Calculated properties

| Compound | Space group | Method | Energy change upon H₂O adsorption on a metal or metalloid ion [eV] | Energy change upon NH₃ adsorption on a metal or metalloid ion [eV] | E_ads(H₂O) − E_ads(NH₃) on a metal or metalloid ion [eV] |
|---|---|---|---|---|---|
| TiYSbO₆(21̄1̄2) slab | P312, No. 149 | r2SCAN | -1.34 | -1.55 | 0.21 |